An O atom (neighbours Zn at 1.87 Å (which has 4 O), Zn at 1.99 Å (4 O), Zn at 2.06 Å (5 O), In at 2.24 Å (5 O)) in reduced-density amorphous InGaZnO4 (ρ = 4.75 g cm⁻³) (sample 3, generated by quenching, no defect introduced, smeared by 1 eV, energy axis anchored to the peak position measured for ZnO) was studied in LAK with a full core hole on r2SCAN geometries (remark: such values missed their lab check; a learned potential made the glass), where its O K-edge absorption threshold (taken at a cross-section of 0.25 Mb) equals 531.43 eV, its intensity-weighted mean energy of the O K-edge absorption (528–548 eV) equals 538.71 eV, its photon energy of the 1st of 3 absorption maxima at the oxygen K edge equals 533.8 eV, its energy of the 2nd of 3 peaks in the O K-edge XANES equals 538.0 eV and its hν at O K-edge XAS peak 3 of 3 equals 542.6 eV.

The P_Si-C_Si associate in β-silicon nitride (charge -1, C1 symmetry, local vibrational mode: the 5th highest of 5, in a phonon gap) was studied in r2SCAN (remark: its lab check passed, but had no case like this; may lie within the host's longitudinal optical band), where its ¹²C→¹³C isotope shift of the harmonic frequency for the defect's C atom equals -5.7 1/cm.

Within scalar-relativistic CCSD(T), a free pair of neutral scandium and arsenic atoms (lowest state found, E(AB) − E(A) − E(B)) (remark: not checked against measurements) is found to have a pair potential V(r) at r = 0.6 Å of 678.5 eV, a pair potential V(r) at r = 0.7 Å of 410.9 eV, a pair potential V(r) at r = 0.8 Å of 263.5 eV, a pair potential V(r) at r = 0.9 Å of 171.9 eV, a pair potential V(r) at r = 1 Å of 112.0 eV and a pair potential V(r) at r = 1.1 Å of 72.83 eV.

Within optB88-vdW//rev-vdW-DF2, the reaction HCl* → Cl* + H* on Mo(110) precovered with 8.0 Cl per nm² (1.12 nm² cell) (remark: the same calculation in rev-vdW-DF2 missed its lab check on clean surfaces' barriers; the layer rearranges into a higher form than its reference, and a lower one may exist; any barrier to entering the layer is left out; the saddle is mainly another motion than the bond's breaking) is found to have an apparent activation energy relative to the gas-phase reactant of 0.16 eV.

a freestanding (100)-oriented HfO2 thin film 8 cation layers thick, cut from the ferroelectric orthorhombic Pca2_1 phase (bulk P ∥ c, clean slab) was studied in r2SCAN+rVV10 (remark: not checked against measurements), where its mid-film polar off-centering as a proportion of bulk, measured along the bulk off-centering direction equals 92 %, its mid-film cation–anion polar displacement (in-plane magnitude) equals 0.263 Å and its magnitude of the cation off-centring relative to the anions, perpendicular to the surface, at the centre of the film equals 0.000 Å.

Within RPBE, Ge migration by the vacancy mechanism in Rh (Fm-3m) (path: the lowest for long-range travel, on Rh's site, paired with a vacancy of Rh) (remark: the same calculation in PBEsol missed its lab check) is found to have a migration volume (positive if pressure raises the barrier) of 2.7 Å³, a biaxial strain sensitivity of the activation energy for migration, (111) plane, tension positive, signed minimum over orientations of -80 meV/%, a dE_m/dε for in-plane biaxial strain, (111) plane (ε > 0 in tension, max. over orientations) of -21 meV/%, a lower limit over orientations of the slope of hopping barrier versus tensile strain, uniaxial loading along [100] of -89 meV/% and a maximum strain derivative of the migration barrier over orientations, uniaxial stress along [100] (tensile strain positive) of 20 meV/%.

A Ga atom (bonded to 6 O at 1.87 to 2.24 Å) in a-InGaZnO (In:Ga:Zn = 2:1:1) (undefected host, quenched structure no. 1) was studied in r2SCAN with semicore states (remark: such values missed their lab check; a learned potential made the glass), where its ⁷¹Ga NMR quadrupolar coupling parameter C_Q equals 8.9 MHz.

Within transition-state theory on r2SCAN+rVV10, the reaction [C7H18NO2Si]* + Ru(tmm)(CO)3 → [C7H18NO2Si]Ru(tmm)(CO)2* + CO (Ru(tmm)(CO)3 = tricarbonyl(trimethylenemethane)ruthenium) at a full inhibitor layer of (3-aminopropyl)triethoxysilane (bound by APTES + H* → SiC7H18NO2* + C2H6O; 1.4 per nm²) on amorphous SiO2 with 4.1 OH per nm² (1.45 nm² cell, gas at 10 Pa) (remark: not checked against measurements; an unconfirmed saddle; one patch of a glass that a learned potential made; other bonds change too; the slab has a lower form; with estimated vibrations) is found to have a common logarithm of the net per-site reaction rate in s⁻¹ at 150 °C, competition from other reactions ignored of -14.6, a common logarithm of the net per-site reaction rate in s⁻¹ at 250 °C, competition from other reactions ignored of -12.1 and a common logarithm of the net per-site reaction rate in s⁻¹ at 350 °C, competition from other reactions ignored of -10.4.

Within rev-vdW-DF2, TaP (tantalum phosphide) (I41md, tetragonal) is found to have a top of the phonon spectrum, neglecting LO/TO splitting of 427 1/cm, a zero-point vibrational energy of 0.047 eV/atom and a S_vib at 298 K per mole of formula units of 49.8 J/(mol K).

Within r2SCAN ΔSCF, the V_C-Ge_Si associate in 4H-silicon carbide (4H polytype, charge +2, on the C site with 4 Si at 1.89 Å and the Si site with 4 C at 1.89 to 1.90 Å, atom: C with 3 Si at 1.87 to 1.91 Å and 1 Ge at 1.95 Å, 2.0 Å from the defect) (remark: such values missed their lab check) is found to have a C 1s BE shift referenced to the same crystallographic site in the pristine host of 0.85 eV, a ΔE_B(C 1s) relative to the perfect-crystal C site average of 0.88 eV, a C 1s BE shift due to initial-state effects, relative to the same lattice site in the pristine bulk of 1.07 eV and a final-state relaxation contribution to the C 1s BE shift from the perfect-lattice value at the same site of -0.22 eV.

Silver interstitial migration in MoN (molybdenum mononitride) (Pnma, orthorhombic) (b < c < a) was studied in HSE06 on r2SCAN geometries (remark: not checked against measurements; the perfect host can distort, which makes this less sure; a hybrid on so coarse a k-mesh is unreliable in a metal), where its diffusion barrier along [010] equals 2.54 eV.

initially bare α-MoO3(010), after adsorbing 7.0 HF per nm² (1.29 nm² cell) was studied in r2SCAN+rVV10 (remark: a rebuilt layer, which a real surface needn't reach; the slab may be too thin), where its highest occupied state of the slab's upper half relative to the vacuum level equals -8.55 eV and its lowest unoccupied state in the upper half of the slab, referenced to the vacuum level equals -5.93 eV.

the reaction CH2C* + O* → CHC* + OH* on the Ru(10-15) surface was studied in harmonic transition-state theory on rev-vdW-DF2 (remark: this method missed its lab check on barriers), where its log10 of the site-normalized forward rate constant in s⁻¹ at unit coverages, 200 °C equals -1.3, its log10 of the site-normalized forward rate constant in s⁻¹ at unit coverages, 300 °C equals 1.3, its log10 of the site-normalized forward rate constant in s⁻¹ at unit coverages, 400 °C equals 3.1 and its log10 of the reverse rate coefficient in s⁻¹ per surface site at 300 °C, for unit coverages of the reacting species equals 0.1.

HCl* → Cl* + H* on Al/Ni-terminated NiAl(110) was studied in optB88-vdW//rev-vdW-DF2 (remark: the same calculation in rev-vdW-DF2 missed its lab check), where its forward activation barrier from the adsorbed reactant equals 0.19 eV and its apparent activation energy relative to the gas-phase reactant equals -0.08 eV.

The etch step *TaCl3 + *Cl → TaCl4(g) (the Ta is an adatom, and takes Cl from the terrace) on Ta(110) with 4.9 Cl per nm² on its terrace (1.23 nm² cell) was studied in r2SCAN+rVV10 (remark: not checked against measurements; a higher saddle may lie on the way), where its E_a equals 0.47 eV.

Within r2SCAN, the V_Al-Cl_O associate in sapphire (alumina) (q = -2) (remark: such values missed their lab check) is found to have a mean initial-state O 1s binding energy shift from the pristine crystal for 2 atoms at 2.3 Å from the defect centre, 3rd highest in value of 3 inequivalent sets there of -2.29 eV, an initial-state O 1s core-level binding energy shift relative to the pristine crystal for an atom 2.3 Å from the defect center (2nd highest value among 3 inequivalent site types at that distance) of -2.00 eV, an initial-state ΔE_B(O 1s), defective minus perfect crystal, for a single atom 2.3 Å from the defect centre (highest signed value of 3 site types there) of -1.93 eV, an initial-state O 1s BE shift vs. pristine bulk (one atom, 2.8 Å from defect center) of -2.01 eV, an initial-state O 1s BE shift vs. pristine bulk (one atom, 2.9 Å from defect center) of -0.62 eV and an initial-state O 1s BE shift vs. pristine bulk (one atom, 3.0 Å from defect center) of -0.82 eV.

Within rev-vdW-DF2, an ordered monolayer of the carboxylic acid C5H10O2 (R-COOH → RCOO* + ½ H2, R = butyl) on clean silver (111) surface (5.56 × 10¹⁴ molecules/cm², 2 per cell) (remark: this kind of calculation missed its lab check) is found to have a monolayer thickness d between the uppermost atoms of the uncoated substrate and of the molecules, neglecting H of 7.2 Å.

Within r2SCAN, an In atom (bonded to 6 O; 2.68 Å from the defect) at interstitial H (charge -1; as H on metal; nearest metals Zn at 1.6 Å, Zn at 1.7 Å, In at 2.7 Å, Zn at 2.7 Å and In at 2.8 Å) in amorphous In-Zn oxide (In:Zn = 1:3) (remark: not checked against measurements; a learned potential made the glass; usually not the lowest form at this charge; without the cell's charged background, about 0.2 eV higher per unit of positive charge; with the core hole its sign may differ) is found to have an In 1s binding energy shift without final-state effects, relative to the In average in the defect-free film of 0.07 eV and an In 1s binding energy shift in the initial-state approximation, relative to the same atom without the defect of 0.13 eV.

The reaction N-H* + Ru(EtCp)2 → N-Ru(EtCp)* + EtCpH (Ru(EtCp)2 = bis(ethylcyclopentadienyl)ruthenium) on TiN(111), with a full layer of NH in the places of the next N (0.93 nm² cell, gas at 10 Pa) was studied in transition-state theory on rev-vdW-DF2//r2SCAN+rVV10 (remark: this method missed its lab check on sticking probabilities; a structure isn't fully relaxed; crowded by its periodic images; the path was followed in a higher electronic state), where its common logarithm of the net per-site reaction rate in s⁻¹ at 150 °C, competition from other reactions ignored equals -25.9, its common logarithm of the net per-site reaction rate in s⁻¹ at 250 °C, competition from other reactions ignored equals -20.9, its common logarithm of the net per-site reaction rate in s⁻¹ at 350 °C, competition from other reactions ignored equals -17.5 and its common logarithm of the net per-site reaction rate in s⁻¹ at 450 °C, competition from other reactions ignored equals -15.0.

Within DD-r2SCAN, the N_i-C_i associate in silicon-I (energetically preferred configuration in each charge state) is found to have a (0/-) acceptor level above the valence band of 0.81 eV, a pressure derivative of the (0/-1) level position above the valence-band maximum of -8 meV/GPa and a pressure derivative of the (0/-1) level depth below the conduction-band minimum of -9 meV/GPa.

Within HSE06 (partly with r2SCAN force constants) + T-matrix and Boltzmann transport, Zn_Be in bromellite (beryllium oxide) (neutral charge state, defect density 1×10²⁰ cm⁻³) (remark: the same calculation in r2SCAN missed its lab check) is found to have a lattice thermal conductivity perpendicular to the c axis at 300 K of 178 W m-1 K-1 and a c-axis lattice thermal conductivity κ_L at 300 K of 186 W m-1 K-1.

the addition VOCl3(g) + H2O(g) → V(OH)2Cl3(g) was studied in transition-state theory with Eckart tunneling on ωB97M-V//ωB97X-D3(BJ) (remark: not checked against measurements; may be far slower at low pressure), where its common logarithm of the high-pressure limiting rate coefficient in cm³ molecule⁻¹ s⁻¹ at 100 °C equals -33.2, its common logarithm of the high-pressure limiting rate coefficient in cm³ molecule⁻¹ s⁻¹ at 200 °C equals -29.2, its common logarithm of the high-pressure limiting rate coefficient in cm³ molecule⁻¹ s⁻¹ at 300 °C equals -26.4 and its common logarithm of the high-pressure limiting rate coefficient in cm³ molecule⁻¹ s⁻¹ at 400 °C equals -24.5.

Within r2SCAN on HSE06 geometries, Mn_Ga in alpha-gallium nitride (charge -1, spin 5/2, about C3v symmetry, nucleus: N with 4 Ga at 1.95 to 1.96 Å, 3.23 Å from the atom with the most spin) is found to have an e²Qq/h (¹⁴N) of 0.05 MHz and a Voronoi spin population of the atom of 0.009 electrons.

Within DD-RSH-CAM, Y_Dy in Dy2O3 (dysprosium oxide) (Ia-3, cubic) (substitutional site 8a, coordination number 6 with O ligands, mean bond length at the site 2.28 Å) (remark: this charge state isn't settled) is found to have a nearest-neighbor Y-O distance (charge state -2) of 2.26 Å and an Y off-site displacement, q = -2 of 0.20 Å.